AsIPb2 [R-3m] / HSE06 with spin-orbit coupling / SOC-induced band gap narrowing (HSE06) 0.00 eV / HSE06 band gap without SOC 0.00 eV
Ag2Sn2Te3 [P21/c] / HSE06 with spin-orbit coupling / SOC-induced band gap narrowing (HSE06) 0.00 eV / HSE06 band gap without SOC 0.00 eV
PoSeTe [P3m1] / HSE06 with spin-orbit coupling / SOC-induced band gap narrowing (HSE06) 0.67 eV / HSE06 band gap without SOC 0.67 eV